Simulation summary

Mg2AuAg (P4/mmm); LAK; calculated band gap: 0.00 eV